With r2SCAN, we obtain for mullite-type Al5O6(BO3) (at 600 K) an intragranular κ_lat along the a axis (grain size 100 nm) of 5.0 W m-1 K-1, a single-grain lattice thermal conductivity κ_l (b axis, 100 nm grain) of 2.8 W m-1 K-1 and an intragranular κ_lat along the c axis (grain size 100 nm) of 3.7 W m-1 K-1.

With r2SCAN, we obtain for NaErS2 (space group R-3m) (at 300 K) an intragranular κ_lat along the a axis (grain size 100 nm) of 4.2 W m-1 K-1, a single-grain lattice thermal conductivity κ_l (b axis, 100 nm grain) of 4.2 W m-1 K-1 and an intragranular κ_lat along the c axis (grain size 100 nm) of 1.1 W m-1 K-1.